monocation [CrF2(H2O)4]⁺ in water solution, octahedral coordination, spin quartet | ωB97M-V/SMD//B3LYP-D4 with no outer waters | IAO partial charge of Cr: 1.62 e | average IAO charge per F ligand: -0.68 e | IAO charge per coordinated H2O (avg.): 0.19 e | highest IAO charge on any H atom: 0.445 e | N_α − N_β on Cr: 2.86
aqueous [Cr(C2O4)(H2O)4]⁺, octahedral, quartet, ligand bound by 2 carboxyl O; ligand, in any protonation state: oxalate | ωB97M-V/SMD//B3LYP-D4 with no outer waters | IAO partial charge of Cr: 1.56 e | intrinsic atomic orbital charge on the oxalate ligand: -1.34 e | IAO charge per coordinated H2O (avg.): 0.19 e | highest IAO charge on any H atom: 0.451 e | N_α − N_β on Cr: 2.93
[Cr(C6H5N3)(H2O)5]³⁺ complex in water, octahedral, quartet, ligand bound by 1 ring N, protonated at ring N; ligand, in any protonation state: benzotriazole | ωB97M-V/SMD//B3LYP-D4 with no outer waters | IAO partial charge of Cr: 1.59 e | intrinsic atomic orbital charge on the benzotriazole ligand: 0.31 e | IAO charge per coordinated H2O (avg.): 0.22 e | highest IAO charge on any H atom: 0.458 e | N_α − N_β on Cr: 2.96
[Cr(OH)4(H2O)2]- in aqueous media, octahedral coordination, spin quartet | ωB97M-V/SMD//B3LYP-D4 with no outer waters | IAO partial charge of Cr: 1.49 e | average IAO charge per hydroxide ligand: -0.68 e | IAO charge per coordinated H2O (avg.): 0.11 e | highest IAO charge on any H atom: 0.427 e | N_α − N_β on Cr: 2.89
[CrF2(H2O)3] in aqueous solution, square pyramidal, quintet | ωB97M-V/SMD//B3LYP-D4 with no outer waters | IAO partial charge of Cr: 1.26 e | average IAO charge per F ligand: -0.78 e | IAO charge per coordinated H2O (avg.): 0.10 e | highest IAO charge on any H atom: 0.434 e | N_α − N_β on Cr: 3.86
[CrO2(OH)2] in aqueous solution, T-4 geometry, singlet spin state | ωB97M-V/SMD//B3LYP-D4 with no outer waters | IAO partial charge of Cr: 1.50 e | average IAO charge per hydroxide ligand: -0.29 e | IAO charge q(O_oxo), mean per ligand: -0.46 e | highest IAO charge on any H atom: 0.434 e
[CrCl6]³⁻ anion in water, octahedral coordination, spin quartet | ωB97M-V/SMD//B3LYP-D4 with no outer waters | IAO partial charge of Cr: 1.18 e | average IAO charge per Cl ligand: -0.70 e | N_α − N_β on Cr: 3.05
[Cr(C3H4N2)(OH)(H2O)4]2+ cation in aqueous media, octahedral, quartet, ligand bound by 1 ring N, protonated at ring N; ligand, in any protonation state: pyrazole | ωB97M-V/SMD//B3LYP-D4 with no outer waters | IAO partial charge of Cr: 1.53 e | intrinsic atomic orbital charge on the pyrazole ligand: 0.26 e | IAO charge per coordinated H2O (avg.): 0.19 e | q_IAO(OH ligand): -0.53 e | highest IAO charge on any H atom: 0.449 e | N_α − N_β on Cr: 2.92